Task: estimate the r2SCAN+SOC + Boltzmann transport result for L12 VRh3 (remark: the same calculation in r2SCAN missed its lab check).
Answer: carrier mean free path of the electrons at 295 K, as the ρλ product over the electron-phonon resistivity 8.90 nm and λe (current-weighted, T = 295 K) 10.3 nm

Q: What does RPBE-D3//r2SCAN+rVV10 give for BH3/hydroxylated m-HfO2(-111), OH density 2.3 nm⁻² terminal and 2.3 nm⁻² bridging (non-dissociative adsorption, θ = 0.76 nm⁻²) (remark: not checked against measurements)?
A: The adsorption energy relative to ½ B2H6 is -0.70 eV.

Task: estimate the HSE06 result for a Fe-for-Al substitution in alpha-aluminum oxide in R-3c (charge -2, spin 3/2, about C3 symmetry, nucleus: O with 4 Al at 1.85 to 1.97 Å, 3.23 Å from the atom with the most spin, mean of 3 alike).
Answer: principal component of A(¹⁷O) with the smallest absolute value 0.09 MHz, intermediate-magnitude principal value of the ¹⁷O hyperfine tensor 0.10 MHz, ¹⁷O A-tensor eigenvalue of largest magnitude -1.04 MHz and core contribution to the ¹⁷O Fermi contact term 0.07 MHz

Q: What does r2SCAN give for the 24 Ga atoms in amorphous-phase InGaZnO4 (quenched structure 7, no defects) (remark: not checked against measurements; a learned potential made the glass)?
A: The mean Ga 1s core-level binding-energy shift in the initial-state approximation for the 15 sites bonded to 4 O, with respect to the mean of all Ga sites is -0.02 eV and the mean Ga 1s core-level binding-energy shift in the initial-state approximation for the 8 sites bonded to 5 O, with respect to the mean of all Ga sites is 0.04 eV.